Crystal  Space group  System  Theory  Remark  Result
loss of one H atom from adsorbed CH2C(CH)CH2 to the Ru(10-15) surface, leaving CH2C(C)CH2* and H*  -  -  RPBE//rev-vdW-DF2  not checked against measurements  reaction energy (each species adsorbed separately) -0.77 eV
hexagonal NbN (niobium nitride)  P-6m2  solute Co atoms, rich limits set by the pure elements or spontaneous vacancies, ignoring other compounds  PBEsol on r²SCAN geometries  the same calculation in r2SCAN missed its lab check  equilibrium activation energy of diffusion by Nb vacancies, from its most stable site (Nb-rich) 5.82 eV; equilibrium activation energy of diffusion by Nb vacancies, from its most stable site (N-rich) 3.16 eV
rhombohedral InP3 (indium triphosphide)  R-3m  r2SCAN structure  r²SCAN with spin–orbit coupling  -  mean Fermi velocity 5.54 ×10⁵ m/s
substrate-free Hf0.5Zr0.5O2 film 5 cation layers thick, cut parallel to the (010) plane of the antipolar Pbca crystal  -  indexed on a 10.0 × 5.2 × 5.1 Å cell, Hf and Zr in alternate planes, bare  r²SCAN+rVV10  not checked against measurements  mean cation Bader charge in cation layer 1 (counted from the face with the higher vacuum level) 2.58 e; mean cation Bader charge in cation layer 2 (counted from the face with the higher vacuum level) 2.66 e; mean cation Bader charge in cation layer 3 (counted from the face with the higher vacuum level) 2.67 e; mean cation Bader charge in cation layer 4 (counted from the face with the higher vacuum level) 2.66 e; mean cation Bader charge in cation layer 5 (counted from the face with the higher vacuum level) 2.58 e